Computed values

elementary step NH3* → NH2* + H* on EtCp-covered Ir(111) (1.2 EtCp nm⁻²), periodic surface cell of 1.61 square nanometres / RPBE//rev-vdW-DF2 / reaction barrier measured from the adsorbed reactant 1.26 eV / reverse E_a relative to isolated adsorbed products 0.73 eV
the reaction WF* → W* + F* on Si-terminated tetragonal WSi2(112) / r²SCAN+rVV10//rev-vdW-DF2 (remark: the same calculation in rev-vdW-DF2 missed its lab check) / reaction barrier measured from the adsorbed reactant 1.09 eV